formula  system  functional  remark  Zr 3d chemical shift relative to the same atom in the absence of the defect [eV]
amorphous ZrO2 film on amorphous Al2O3  Zr atom (bonded to 6 O at 2.01 to 2.18 Å; 2.7 Å from the defect's centre; 3.0 Å into the amorphous ZrO2 from the interface) at interstitial H (charge +1; 4.1 Å into the amorphous ZrO2 from the interface) in a stack  r2SCAN ΔSCF on HSE06 geometries  atoms' shifts narrowly missed their lab check; one small model of the interface  0.35